Computed values

Crystal  Space group  System  Functional  Result
β-cobalt aluminide  -  +1.5% shear strain between [001] and [110]  PBEsol  N(E) within ~0.2 eV of EF 0.481 states/eV per atom; avg. Fermi velocity vF 3.074 10⁵ m/s; E(ε) − E(0) 1.222 meV/atom; shear stress 2.327 GPa
CGe3Si  Imm2, orthorhombic  -  r2SCAN  E_form 0.44 eV per atom